Computed values

According to r²SCAN+rVV10, Na2HI (space group Cmcm, #63) has a formation energy from the elements of -0.8 eV per atom.
At the r²SCAN+rVV10 level, CaPb2CdTe2O12 (space group P-3) shows a formation energy from the elements of -1.4 eV per atom.
According to r²SCAN+rVV10, CdZnSn2N4 (space group Pc, #7) has a formation energy from the elements of 0.0 eV per atom.
At the r2SCAN meta-GGA level, TlCa2Mo2ReO12 (space group I41/a, #88) shows a formation energy from the elements of -2.4 eV per atom.